Simulation summary

Q: What does DFT-PBEsol give for P substituting for O (4-fold site) in SrPuO4 (R-3m) (1 in 16)?
A: The net spin moment of the cell is 7 μB and the largest spin moment on one atom is 2.131 μB.